When a freestanding (100)-oriented HfO2 thin film 2 cation layers thick, cut from the ferroelectric orthorhombic Pca2_1 phase (polar axis [001], H2O-covered surfaces (2 H2O/25 Å² each)) is calculated with one-shot HSE06 on r2SCAN+rVV10 orbitals and geometries (remark: not checked against measurements), the formation energy relative to monoclinic P21/c bulk and gas-phase H2O at 0 K is 91.4 meV per cation and the relative energy of the parent bulk polymorph, referenced to bulk monoclinic P21/c is 71.9 meV per cation.